Mn2Ir4GaAl [P4/mmm] | LDA (remark: doubtful) | magneto-crystalline anisotropy energy per atom (positive values indicate an easy axis) 0.026 meV/atom | MAE per unit volume (positive for easy-axis anisotropy) 0.317 MJ/m³
Sc2MnAgC [P4/mmm] | SOGGA (remark: not the ground state; doubtful) | magneto-crystalline anisotropy energy per atom (positive values indicate an easy axis) -0.094 meV/atom
trigonal Co2PtNi3 [#156], -2.4% biaxial strain in the (0001) plane | PBEsol (remark: doubtful) | magneto-crystalline anisotropy energy per atom (positive values indicate an easy axis) 0.264 meV/atom | MAE per unit volume (positive for easy-axis anisotropy) 3.822 MJ/m³
CaCoSb2 [P4/nmm], at 4 GPa | LDA (remark: doubtful: differences from other cells or methods may come from unequal k-meshes, smearings or other settings) | magneto-crystalline anisotropy energy per atom (positive values indicate an easy axis) 0.009 meV/atom | MAE per unit volume (positive for easy-axis anisotropy) 0.073 MJ/m³
tetragonal CoPt2Pd [#123], on the lattice of CoPt2Ni | PBEsol (remark: doubtful) | magneto-crystalline anisotropy energy per atom (positive values indicate an easy axis) 1.197 meV/atom | MAE per unit volume (positive for easy-axis anisotropy) 14.90 MJ/m³
tetragonal MnPtAu2 [#123] | LDA (remark: not the ground state; doubtful) | magneto-crystalline anisotropy energy per atom (positive values indicate an easy axis) 0.088 meV/atom
Co2Pt [P-3m1], +2% biaxial strain in the (0001) plane | WC (remark: doubtful) | magneto-crystalline anisotropy energy per atom (positive values indicate an easy axis) 0.013 meV/atom | MAE per unit volume (positive for easy-axis anisotropy) 0.168 MJ/m³
tetragonal MnCo2PtNi4 [#123] | PBEsol (remark: doubtful) | magneto-crystalline anisotropy energy per atom (positive values indicate an easy axis) -0.378 meV/atom | MAE per unit volume (positive for easy-axis anisotropy) -5.402 MJ/m³